Simulation summary

Ga1 Li2 Mn1 Se4 (space group P2/m, No. 10), FM by AM05 → density of states within about 0.4 eV of the Fermi level 0.296 states/eV per atom, spin polarisation near the Fermi level 27.23 %, largest spin moment on one atom 3.490 μB